First-principles data

Within r2SCAN on r2SCAN+rVV10 geometries, a substrate-free ultrathin film of anatase-type TiO2 (parent space group I41/amd, (110) orientation, 12 cation layers) (25 Å² surface cell, 1 H2O added to each of the top and bottom faces) (remark: not checked against measurements; these methods wrongly put other TiO2 phases below rutile) is found to have an energy relative to the bulk rutile (P42/mnm) phase and free H2O at 0 K of 56.0 meV per cation and an energy of the crystal that it was cut from relative to the bulk rutile (P42/mnm) phase of -42.5 meV per cation.

Within PBEsol on r2SCAN+rVV10 geometries, a free-standing (110)-cut membrane of rutile-structured GeO2 (P42/mnm) comprising 4 cationic layers (4 adsorbed H2O per face in a 2×1 cell (36 Å²)) (remark: not checked against measurements) is found to have an energy relative to the bulk rutile (P42/mnm) phase and free H2O at 0 K of -254.1 meV per cation.